Ra2US6 (P42/nmc) was studied in r2SCAN+rVV10, where its average atomic basin volume of radium from Bader analysis equals 29.7 Å3, its average atomic basin volume of uranium from Bader analysis equals 18.8 Å3 and its average atomic basin volume of sulfur from Bader analysis equals 27.7 Å3.
orthorhombic Ru-Au-Al compound Ru5AuAl6 (Immm, No. 71) was studied in DFT-r2SCAN, where its average atomic basin volume of ruthenium from Bader analysis equals 22.0 Å3, its average atomic basin volume of gold from Bader analysis equals 22.0 Å3 and its average atomic basin volume of aluminum from Bader analysis equals 5.1 Å3.
Within DFT-r2SCAN, Ba3Co2Sn7 (Cmmm) is found to have an average atomic basin volume of barium from Bader analysis of 26.7 Å3, an average atomic basin volume of cobalt from Bader analysis of 18.0 Å3 and an average atomic basin volume of tin from Bader analysis of 31.3 Å3.
tetragonal Mg-Mo-Ir compound MgMo2Ir3 (P4/mmm, No. 123) was studied in DFT-r2SCAN, where its average atomic basin volume of magnesium from Bader analysis equals 5.0 Å3, its average atomic basin volume of molybdenum from Bader analysis equals 12.4 Å3 and its average atomic basin volume of iridium from Bader analysis equals 19.7 Å3.
tetragonal PaLaN2Te (I4mm, No. 107) was studied in DFT-r2SCAN, where its average atomic basin volume of lanthanum from Bader analysis equals 20.4 Å3, its average atomic basin volume of protactinium from Bader analysis equals 19.1 Å3, its average atomic basin volume of nitrogen from Bader analysis equals 13.4 Å3 and its average atomic basin volume of tellurium from Bader analysis equals 39.5 Å3.
cubic La-Y-Ni compound LaYNi4 (F-43m, No. 216) was studied in DFT-r2SCAN, where its average atomic basin volume of lanthanum from Bader analysis equals 19.6 Å3, its average atomic basin volume of yttrium from Bader analysis equals 14.5 Å3 and its average atomic basin volume of nickel from Bader analysis equals 15.0 Å3.
rhombohedral Cu6Zn8Ge (copper zinc germanide) (R-3, No. 148) was studied in DFT-r2SCAN, where its average atomic basin volume of copper from Bader analysis equals 13.3 Å3, its average atomic basin volume of zinc from Bader analysis equals 14.5 Å3 and its average atomic basin volume of germanium from Bader analysis equals 16.9 Å3.
triclinic C5H7N3O4 (P-1, No. 2) was studied in r2SCAN+rVV10, where its average atomic basin volume of carbon from Bader analysis equals 8.6 Å3, its average atomic basin volume of hydrogen from Bader analysis equals 4.6 Å3, its average atomic basin volume of oxygen from Bader analysis equals 16.5 Å3 and its average atomic basin volume of nitrogen from Bader analysis equals 11.0 Å3.
Within r2SCAN+U, triclinic Fe2CrTi3P6O24 (P1, No. 1) is found to have an average atomic basin volume of iron from Bader analysis of 11.2 Å3, an average atomic basin volume of chromium from Bader analysis of 7.6 Å3, an average atomic basin volume of titanium from Bader analysis of 7.2 Å3, an average atomic basin volume of phosphorus from Bader analysis of 2.8 Å3 and an average atomic basin volume of oxygen from Bader analysis of 15.2 Å3.
Within r2SCAN+rVV10, triclinic C18H13Br3N2O (P-1, No. 2) is found to have an average atomic basin volume of carbon from Bader analysis of 9.6 Å3, an average atomic basin volume of hydrogen from Bader analysis of 6.4 Å3, an average atomic basin volume of oxygen from Bader analysis of 18.2 Å3, an average atomic basin volume of nitrogen from Bader analysis of 13.2 Å3 and an average atomic basin volume of bromine from Bader analysis of 35.4 Å3.
orthorhombic La4In5S13 (lanthanum indium sulfide) (Pbam, No. 55) was studied in DFT-r2SCAN, where its average atomic basin volume of lanthanum from Bader analysis equals 20.8 Å3, its average atomic basin volume of indium from Bader analysis equals 16.9 Å3 and its average atomic basin volume of sulfur from Bader analysis equals 27.3 Å3.
InHf3C2 MAX phase was studied in DFT-r2SCAN, where its average atomic basin volume of hafnium from Bader analysis equals 13.1 Å3, its average atomic basin volume of indium from Bader analysis equals 27.8 Å3 and its average atomic basin volume of carbon from Bader analysis equals 14.1 Å3.
Within DFT-r2SCAN, orthorhombic LiCaAs (lithium calcium arsenide) (Pnma, No. 62) is found to have an average atomic basin volume of lithium from Bader analysis of 3.7 Å3, an average atomic basin volume of calcium from Bader analysis of 14.7 Å3 and an average atomic basin volume of arsenic from Bader analysis of 43.1 Å3.
orthorhombic La-Ir-Ga compound La6IrGa2 (Amm2, No. 38) was studied in DFT-r2SCAN, where its average atomic basin volume of lanthanum from Bader analysis equals 27.0 Å3, its average atomic basin volume of iridium from Bader analysis equals 34.5 Å3 and its average atomic basin volume of gallium from Bader analysis equals 33.8 Å3.
AcRu2Si2 (I4/mmm) was studied in DFT-r2SCAN, where its average atomic basin volume of actinium from Bader analysis equals 23.6 Å3, its average atomic basin volume of ruthenium from Bader analysis equals 19.9 Å3 and its average atomic basin volume of silicon from Bader analysis equals 15.8 Å3.
Within DFT-r2SCAN, monoclinic RhGeS (P21, No. 4) is found to have an average atomic basin volume of germanium from Bader analysis of 15.6 Å3, an average atomic basin volume of rhodium from Bader analysis of 16.0 Å3 and an average atomic basin volume of sulfur from Bader analysis of 17.8 Å3.